Calculated properties

[DFT-r2SCAN] Be5MgS4Te2 in P3m1: elastic constant C13 = 33.41 GPa, elastic constant C33 = 169.7 GPa, elastic constant C44 = 33.71 GPa, Voigt-Reuss-Hill Poisson ratio ν_VRH = 0.254, isotropic aggregate VP = 6.169 km/s, polycrystalline transverse sound velocity = 3.542 km/s
[MS0] Hf3TiCN3 in Pmmm: enthalpy of formation = -1.6 eV/atom
[DFT-HSE06] LaCaCu2Ga2 in P-3m1, same cell size and shape as SrCaCu2Ga2: calculated Eg = 0.0 eV
[WC] TiPtHg in P4/nmm, same cell size and shape as TiPtAu: density of states within about 0.2 eV of the Fermi energy = 0.924 states/eV per atom
[DFT-PBEsol] Zn7Rh2 in P-31m: volume = 14 Å³/atom
[DFT-PBEsol] ZnZrPbO5 in P-1: θD from elastic constants = 377.1 K
[DFT-HSE06] RaAg2Cl6 in Immm (remark: doubtful: it relaxed to a cell whose proportions differ from the given one's by over 8%): density of states within about 0.2 eV of the Fermi energy = 0.153 states/eV per atom
[SCAN] WP2 in C2/m (remark: doubtful: it includes the strain energy of another functional's geometry): enthalpy of formation = -0.3 eV/atom
[PBE0+SOC] HgPbS2 in P-4m2 (remark: without LO-TO splitting): highest Γ-point phonon frequency = 258 cm^-1
[MACE-MPA-0 (machine-learned potential)] CrTiSiC3 in P3m1: K0 = 147 GPa
[DFT-r2SCAN] In6AlAs6Bi in R3m: volume = 29 Å³/atom
[DFT-r2SCAN] InGaPAs in Pmm2, -3.6% uniaxial strain along [001], other dimensions held: calculated Eg = 1.0 eV
[PET-OMat-S (machine-learned potential)] ordered Al0.25In0.75As0.25Sb0.75 in Cm: Voigt–Reuss–Hill shear modulus = 22.14 GPa, E_Hill = 56.56 GPa, Γ-point frequency of the computational cell's topmost phonon branch = 303.9 cm^-1, mixing energy relative to In4AsSb3 and Al4AsSb3 in the I-42m structure = 4.571 meV atom⁻¹, Voigt-Reuss-Hill Poisson ratio ν_VRH = 0.277, Vickers hardness (empirical model) = 3.343 GPa
[SevenNet-0 (machine-learned potential)] ordered PbSe0.8Te0.2 in C2/m, uniaxial strain ε = +0.75% along [001] (remark: without LO-TO splitting): highest Γ-point phonon frequency = 122 cm^-1
[DFT-r2SCAN] MgBe7S5Se3 in P3m1: lowest Γ-point phonon frequency excluding acoustic modes (imaginary reported as negative) = 43.44 cm^-1
[DFT-r2SCAN] ordered Si1.5Ge0.5N2O in P1: enthalpy of formation = -1.5 eV/atom